First-principles data

Crystal; Space group; System; Method; Bader charge of Os in the lowest-energy configuration [e]; Magnetic moment of the osmium atom in the minimum-energy configuration [Bohr magnetons]; Defect relaxation volume in the ground state [Å3]; Closest Os-N contact in the lowest-energy structure [angstrom]; Closest Os-Al contact in the lowest-energy structure [angstrom]; Closest Os-Ti contact in the lowest-energy structure [angstrom]
TiAlN2; I41/amd; Os migration by the interstitial mechanism, an ordered alloy; r2SCAN; -0.79; 0.01; 28.4; 1.93; 2.16; 2.34